Computed values

We ran DD-PBE0 on HSE06 geometries on Pd on Ti's site in rutile TiO2 (P42/mnm) (charge -1, spin 1/2, about D2h symmetry, nucleus: O with 2 Ti at 1.86 to 1.87 Å and 1 Pd at 2.11 Å, 2.11 Å from the atom with the most spin, mean of 2 alike) and found that its isotropic hyperfine parameter a for ¹⁷O is -87.4 MHz, its axial component of the ¹⁷O hyperfine tensor, (A∥ − A_iso)/2 is -9.83 MHz, its ¹⁷O CQ is -3.42 MHz and its spin density integrated over the atom's Voronoi cell is 0.075 electrons.
We ran HISS on interstitial O near the interface of amorphous HfO2 on amorphous InGa3Zn2O8 (3.4 Å into the amorphous HfO2 from interface 2, bonded to 2 Hf + 1 O at charge +2, bonded to 3 Hf at charge -2) (remark: one site in one model; includes a wider rearrangement of the stack; the defect moves or rebonds away from this site; not converged with the cell's size; its depth differs with its charge; the same calculation in HSE06 missed its lab check) and found that its Et − Ev (+1/-2), a-InGa3Zn2O8 is 2.08 eV.
When Ru(cod)(CO)2 + CH3OH → RuH(CH3O)(cod)(CO)2 (gas phase, oxidative addition) (cod: 1,5-cyclooctadiene) is calculated with PW6B95-D3(BJ)//ωB97X-D3(BJ) (remark: the same calculation in ωB97M-V missed its lab check on activation energies), the enthalpic barrier at 298 K from infinitely separated reactants along the singlet reaction path is 76.7 kJ/mol.
When a free-standing (101) film of 6 cation layers cut from tetragonal (P42/nmc) Hf0.5Zr0.5O2 (indexed on a 3.6 × 3.6 × 5.2 Å cell, Hf and Zr in alternate planes, bare, doped with 1 Be for Hf and 1 O vacancy per 45 Å² cell, dopants in the middle layers) is calculated with r²SCAN+rVV10 (remark: not checked against measurements; the doped film is only metastable), the ⟨ECoN⟩ of Be is 4.0, the mean Be bond distance is 1.693 Å, the average net Bader charge per Be atom is 1.74 e, the shortest Be–V_O distance is 2.85 Å and the average change in bond vectors far from the dopants is 0.16 Å.
We ran r²SCAN+rVV10 on the etch step *Al + *OH + HF(g) + HF(g) → *Al-F + HF(g) + H2O(g) (HF turning OH into H2O, with a second HF as the proton's relay) on α-Al2O3(1-102) hydroxylated to 4.1 terminal OH and 4.1 bridging OH per nm² (1.22 nm² cell) (remark: the saddle covers only a later part of the step) and found that its zero-point correction to the activation barrier (from the start of the path) is -0.03 eV and its zero-point correction to the barrier measured from the separated reactants is 0.19 eV.
When SiC (P63mc, hexagonal) (6H polytype, in tension along [10-10], other stresses relaxed) is calculated with PBEsol, the true tensile stress σ at ε = 1% is 4.57 GPa, the true tensile stress σ at ε = 2.5% is 11.3 GPa, the true tensile stress σ at ε = 5% is 21.6 GPa, the true tensile stress σ at ε = 7.5% is 31.0 GPa, the true tensile stress σ at ε = 10% is 39.0 GPa and the true tensile stress σ at ε = 12.5% is 45.6 GPa.
We ran HSE06 on r²SCAN geometries on a Zn atom (bonded to 4 O; 3.48 Å from the defect) at interstitial H (charge +1; as a hydroxyl; nearest metals Ga at 2.5 Å, Ga at 2.5 Å, In at 2.8 Å, In at 2.8 Å and Ga at 3.2 Å) in am-InGaZnO4 (remark: such values missed their lab check; a learned potential made the glass; includes a lasting rearrangement of the glass) and found that its ⁶⁷Zn quadrupole coupling C_Q (eQV_zz/h) is 16.5 MHz.
When W interstitial in a-Si4O5N2 (Fermi level at mid-gap) is calculated with r²SCAN+rVV10 on r²SCAN geometries (remark: not checked against measurements; a learned potential made the glass; no lower charge was tried), the preferred charge state is 0.00 e.
We ran HSE06 on r²SCAN geometries on β-Ga2O3:P (C2/m) with [P] = 3.2×10²¹ cm⁻³ (8.33% of the Ga sites) (periodic array of neutral dopants, site beside 4 O, at the undoped r2SCAN lattice, site symmetry m, no spin-orbit coupling) (remark: not checked against measurements; another form is close in energy, and other methods may prefer it) and found that its conduction-band velocity normalised to the undoped value, after correction for supercell folding, at the energy to which one electron per dopant would fill the band is 0.92, its Bloch character of the unfolded conduction band at the filling level for one electron per dopant atom is 82 %, its phosphorus admixture in the conduction band at the level reached if each dopant gave one electron is 2.9 % and its replaced-atom character of the undoped conduction band at the energy corresponding to a filling of one electron per dopant is 3.6 %.
When interstitial H in amorphous In-Si-Zn oxide (In:Si:Zn = 3:1:2) is calculated with DD-PBE0 (remark: a learned potential made the glass; not checked against measurements; in r2SCAN it would probably ionise first at some sites; a larger cell would probably lower r2SCAN's barrier at some sites), the site-to-site standard deviation of the minimum single-hop barrier from metal-bound H to a hydroxyl, q = -1 is 0.38 eV.
We ran HSE06 on a defect pair of S replacing As and Zn replacing Ga in CuAu-type In0.5Ga0.5As (an ordered alloy, in its lowest form at each charge) (remark: not checked against measurements) and found that its lowest principal value of the force dipole tensor at defect charge q = 0 (positive when it dilates the crystal) is -2.2 eV, its middle principal value of the elastic dipole tensor Pij at q = 0 (positive = expands the crystal) is -1.9 eV and its maximum eigenvalue of the elastic dipole tensor Pij for q = 0 (positive = expansive) is -1.0 eV.
When a C atom (in C2H5; bonded to 3 H and C; one of 2 alike) of the adsorbed product of the step ZnEt* → Zn* + Et* (earlier: ZnEt2 dissociates at its bond to Et) on bare Ge(100), with buckled dimers (p(2×2)) (coverage 0.78 per nm²) is calculated with HSE06 ΔSCF on r²SCAN+rVV10 geometries (remark: not checked against measurements; the product may have lower forms), the core-level C 1s binding-energy shift relative to C bonded to 3 H and C in gaseous ZnEt2 is -0.87 eV.
When one impact of a neutral 75 eV Ar atom on Cl/Si(100)-(2×1) (two Cl per dimer, one on each atom) (incident along the normal, aimed at a point 0.1 Å from the middle of the widest gap between the top atoms, on a line that passes 1.90 Å from Si 1.2 Å below the top and 0.15 Å from Si 2.5 Å below the top, slab at 0 K, at the moment of the greatest force on the projectile) is calculated with r²SCAN molecular dynamics (remark: one trajectory, not a mean), the force F exerted on the projectile is 114.5 eV/Å, the projectile–nearest Si distance is 1.27 Å and the projectile kinetic energy is 18.90 eV.
When polar orthorhombic (Pca21) Hf0.5Zr0.5O2 with Ho on 18.8% of the cation sites and compensating vacancies on 4.69% of the O sites (stress-free, one quasi-random Hf13Zr13Ho6O61 cell) is calculated with HSE06 on r²SCAN+rVV10 geometries (remark: not checked against measurements; the polar phase is strongly distorted; a more distorted form of the stress-free polar phase is lower; 4f levels left out), the calculated energy band gap (counting any defect levels) is 5.3 eV.
When a Zn atom (bonded to 4 O; to 5 O without the defect; 3.82 Å from the defect) at an O vacancy (charge 0; the missing O was bonded to 4 Zn; nearest metals Zn at 1.2 Å, Zn at 1.5 Å, Zn at 2.6 Å, Zn at 3.0 Å and Zn at 3.0 Å) in amorphous In-Zn mixed oxide with a molar In-to-Zn ratio of 1:3 is calculated with HSE06 on r²SCAN geometries (remark: such values missed their lab check; a learned potential made the glass; it may ionize in a larger cell; includes a lasting rearrangement of the glass), the ⁶⁷Zn quadrupole coupling C_Q (eQV_zz/h) is -23.5 MHz.
When B_i migration in CoSi (P213, cubic) (at the highest saddle for diffusion in three dimensions, B next to 3 Co and 1 Si, host Si displaced off the lattice sites) is calculated with r2SCAN, the minimum B-Co distance is 1.74 Å, the minimum B-Si distance is 1.85 Å, the B offset from the closest perfect-lattice Si position (a vacancy) is 1.04 Å and the B jump distance is 2.83 Å.
When an O atom (neighbours Zn at 2.00 Å (which has 4 O), Zn at 2.01 Å (4 O), In at 2.14 Å (6 O), In at 2.34 Å (6 O)) in amorphous oxide with a metal composition of In:Ga:Zn = 5:1:6 (defect-free, quenched sample 6, 1 eV broadening, energy scale calibrated to ZnO's measured peak) is calculated with LAK with a full core hole on r²SCAN geometries (remark: such values missed their lab check; a learned potential made the glass), the X-ray absorption onset E_onset at the O K edge (0.25 Mb criterion) is 531.82 eV, the E_centroid (O K-edge XAS, 528–548 eV) is 538.13 eV, the 1st peak energy in O K-XANES (of 2 peaks) is 533.6 eV and the energy position of oxygen K-edge XANES peak 2 of 2 is 537.5 eV.
When W on Zn's site in MgZn3Se4 (P-43m) (an ordered alloy) is calculated with r2SCAN (remark: this charge state isn't settled), the tungsten Bader net charge at a total defect charge of +2 is 1.38 e, the tungsten Bader net charge at a total defect charge of +1 is 1.19 e, the tungsten Bader net charge at a total defect charge of 0 is 0.95 e and the tungsten Bader net charge at a total defect charge of -1 is 0.57 e.
We ran TASK on substitutional C on the Si site near the SiO2/4H-SiC(1-100) interface (0.3 Å into the amorphous SiO2 from interface 1, at a site bonded to 1 C + 3 O) (remark: one site in one model; includes a wider rearrangement of the stack; involves a charge that breaks a bond of the interface's own; the same calculation in HSE06 missed its lab check) and found that its effective Hubbard correlation energy U of the defect at charge -1 is -1.20 eV.
We ran ωB97M-V//PBE0-D3(BJ) on the gas-phase reaction [Ga(CF3)3]2 → 2 Ga(CF3)3 and found that its Gibbs free energy of reaction at 298 K and 1 bar is 33 kJ/mol, its Gibbs free energy of reaction at 500 K and 1 bar is -8 kJ/mol and its Gibbs free energy of reaction at 700 K and 1 bar is -47 kJ/mol.
We ran r²SCAN+rVV10 on Mg-substituted wurtzite BeO (4.17% cation-site substitution) (stress-free, one quasi-random Be46Mg2O48 cell) and found that its mean bond length around Mg is 1.869 Å.
When an adlayer of atomic I on Al-terminated D023-ZrAl3(110) (1.47 nm² cell) is calculated with r²SCAN+rVV10//rev-vdW-DF2 (remark: not checked against measurements; the surface itself rearranges; at best metastable in rev-vdW-DF2; may be far too high, as forms that rebuild the surface were set aside), the mean formation energy per adsorbate at 7.5 per nm², against I2(g) is -1.48 eV.
We ran rev-vdW-DF2 on Cl(ads) on NbSi2(10-12) (Si termination, Nb precoverage 16.9 nm⁻²) (1.53 nm² cell) (remark: the surface itself rearranges; the layer rearranges into a lower form than its reference; an adsorbed state may be short-lived; the layer is metastable) and found that its minimum adsorbate–surface Cl–Nb distance is 2.52 Å.
We ran a mean-field microkinetic model on optB88-vdW//rev-vdW-DF2 (worse than guessing on published processes) on thermal ALD of Mo on Mo(111) from MoO2(acac)2, then O3, then H2 (doses: 10 Pa for 2 s then 100 Pa for 10 s then 100 Pa for 10 s, with 5 s purges, acac: acetylacetonate) (remark: this model missed its lab check; the precursor already loosens a ligand as it lands; the model has no sink for the precursor's carbon, so any that stays limits growth; a real surface may go on oxidising; saturation is unsure, as dense layers rebuild the surface; no growth of Mo, with solid MoO2 favoured; that may be false, as this functional puts deposition too far uphill) and found that its net growth per cycle (GPC) of Mo at 100 °C is 0.00 atoms/nm², its net growth per cycle (GPC) of Mo at 200 °C is 0.00 atoms/nm², its net growth per cycle (GPC) of Mo at 300 °C is 0.00 atoms/nm² and its net growth per cycle (GPC) of Mo at 400 °C is 0.00 atoms/nm².